Computed values

| compound | space group | case | method | remark | maximum zone-center phonon frequency (no LO-TO splitting) [cm-1] |
|---|---|---|---|---|---|
| N2O | Pnma | at 4 GPa | r2SCAN+D3(BJ) | without LO-TO splitting | 2360 |